Computed values

compound; space group; system; functional; electron affinity [eV]
yttrium oxide; -; thin (0001)-oriented layer, approximately 10 Å thick; RPBE; 1.25
ordered Hf0.5Zr0.5SSe; P2/m; ultrathin sheet, N = 2 layers; PBE+D3(BJ); 5.29